Computed values

Within mBJ, As substituting for Se (site 3 of 4) in Zn4SSe3 (Cm) (8.33% As) is found to have a calculated widest gap near the Fermi level of 2.665 eV and a calculated gap between filled and empty levels of 0.000 eV.
Within LDA (VWN), β-tin(001) (6.3 Å film) (remark: doubtful: it includes the strain energy of another functional's geometry) is found to have a surface energy of 0.44 J/m². When Sn (I41/amd) is measured, the mean surface energy is 0.685 J/m² (in Sn vapour, wire stretching).